DFT results

Q: What does ωB97M-V without VV10//ωB97X-D3(BJ) give for gaseous SiEtCl3 (name: trichloro(ethyl)silane) (remark: not checked against measurements)?
A: The mean static electronic polarisability is 13.3 Å3.